DFT results

In4Nb2VPO16 (space group Imm2)
functional: DFT (PBEsol)
mixing enthalpy with respect to Amm2 In2NbVO8 and Amm2 In2NbPO8: 3.401 meV per atom